Simulation summary

Compound; Symmetry; Method; Atomic volume [Å³/atom]
Na3Fe5O8; P-4; r2SCAN+U; 13